BaRhSn<sub>3</sub> (space group No. 107)
functional: r²SCAN
electrons per atom (filled shells, Sn 5p): 2.8
band centre from the Fermi level (filled shells, Sn 5p): -2.62 eV

MnZnGa<sub>2</sub> (space group No. 123)
functional: r²SCAN
electrons per atom (filled shells, Ga 4p): 2.6
band centre from the Fermi level (filled shells, Ga 4p): -4.41 eV

Ag<sub>3</sub>ZrTe<sub>4</sub> (space group No. 215)
functional: r²SCAN+rVV10
electrons per atom (filled shells, Te 5p): 4.5
band centre from the Fermi level (filled shells, Te 5p): -2.04 eV

Sc<sub>4</sub>GaSiO (space group No. 63)
functional: r²SCAN
electrons per atom (filled shells, Sc 3d): 1.7
band centre from the Fermi level (filled shells, Sc 3d): -2.30 eV
electrons per atom (filled shells, Ga 4s): 1.3
band centre from the Fermi level (filled shells, Ga 4s): -6.45 eV
electrons per atom (filled shells, Ga 4p): 2.8
band centre from the Fermi level (filled shells, Ga 4p): -1.75 eV

CsTlIn<sub>2</sub>Br<sub>8</sub> (space group No. 82)
functional: r²SCAN+rVV10
electrons per atom (filled shells, Cs 5p): 6.0
band centre from the valence band top (filled shells, Cs 5p): -6.23 eV
electrons per atom (filled shells, Tl 6s): 2.0
band centre from the valence band top (filled shells, Tl 6s): -2.93 eV
electrons per atom (filled shells, Tl 6p): 0.7
electrons per atom (filled shells, In 5s): 0.9

C<sub>15</sub>H<sub>14</sub>CuIN<sub>6</sub>O<sub>2</sub> (space group No. 2)
functional: r²SCAN+rVV10
electrons per atom (filled shells, N 2p): 2.6
band centre from the valence band top (filled shells, N 2p): -6.01 eV
electrons per atom (filled shells, H 1s): 0.6
band centre from the valence band top (filled shells, H 1s): -6.90 eV
electrons per atom (filled shells, I 5p): 5.6
band centre from the valence band top (filled shells, I 5p): -2.22 eV

Ti6IrHg (space group Pm-3)
functional: r²SCAN
electrons per atom (filled shells, Ti 3d): 3.0
band centre from the Fermi level (filled shells, Ti 3d): -1.27 eV
electrons per atom (filled shells, Ir 5d): 7.9
band centre from the Fermi level (filled shells, Ir 5d): -3.10 eV
electrons per atom (filled shells, Hg 5d): 9.7
band centre from the Fermi level (filled shells, Hg 5d): -8.20 eV

MgSnGeO<sub>5</sub> (space group No. 15)
functional: r²SCAN
electrons per atom (filled shells, Sn 5s): 0.6
band centre from the valence band top (filled shells, Sn 5s): -6.66 eV
electrons per atom (filled shells, Sn 5p): 0.9
band centre from the valence band top (filled shells, Sn 5p): -4.03 eV
electrons per atom (filled shells, Ge 4s): 0.5
band centre from the valence band top (filled shells, Ge 4s): -7.31 eV

Zr3SnO (space group Cmcm)
functional: r²SCAN
electrons per atom (filled shells, O 2p): 4.8
band centre from the Fermi level (filled shells, O 2p): -7.07 eV

InVCl<sub>2</sub>F (space group No. 123)
functional: r²SCAN+U
electrons per atom (filled shells, Cl 3p): 5.5
band centre from the valence band top (filled shells, Cl 3p): -4.21 eV
electrons per atom (filled shells, F 2p): 5.7
band centre from the valence band top (filled shells, F 2p): -5.05 eV

LaCuGe (space group I41md)
functional: r²SCAN
electrons per atom (filled shells, La 5d): 2.1
band centre from the Fermi level (filled shells, La 5d): -2.27 eV
electrons per atom (filled shells, La 4f): 0.2
band centre from the Fermi level (filled shells, La 4f): -1.56 eV
electrons per atom (filled shells, Cu 3d): 9.7
band centre from the Fermi level (filled shells, Cu 3d): -3.30 eV

ZrPd<sub>7</sub>Sb<sub>2</sub> (space group No. 139)
functional: r²SCAN
electrons per atom (filled shells, Sb 5p): 3.3
band centre from the Fermi level (filled shells, Sb 5p): -4.26 eV

Ce<sub>5</sub>AmN<sub>6</sub> (space group No. 12)
functional: r²SCAN
electrons per atom (filled shells, Am 5f): 6.4
band centre from the Fermi level (filled shells, Am 5f): -0.65 eV
electrons per atom (filled shells, N 2p): 3.9
band centre from the Fermi level (filled shells, N 2p): -2.86 eV

Na4AlSbO6 (space group C2)
functional: r²SCAN
electrons per atom (filled shells, Al 3p): 0.7
band centre from the valence band top (filled shells, Al 3p): -2.74 eV
electrons per atom (filled shells, Sb 5s): 0.7
band centre from the valence band top (filled shells, Sb 5s): -6.96 eV
electrons per atom (filled shells, Sb 5p): 1.1
band centre from the valence band top (filled shells, Sb 5p): -3.68 eV

PbSb<sub>2</sub>Te<sub>4</sub> (space group No. 166)
functional: r²SCAN+rVV10
electrons per atom (filled shells, Te 5s): 1.8
band centre from the valence band top (filled shells, Te 5s): -11.23 eV
electrons per atom (filled shells, Te 5p): 4.3
band centre from the valence band top (filled shells, Te 5p): -2.70 eV

C10H8AuCl2N3O3 (space group C2/c)
functional: r²SCAN+rVV10
electrons per atom (filled shells, N 2p): 2.8
band centre from the valence band top (filled shells, N 2p): -6.50 eV
electrons per atom (filled shells, H 1s): 0.6
band centre from the valence band top (filled shells, H 1s): -6.21 eV
electrons per atom (filled shells, Cl 3p): 5.4
band centre from the valence band top (filled shells, Cl 3p): -2.51 eV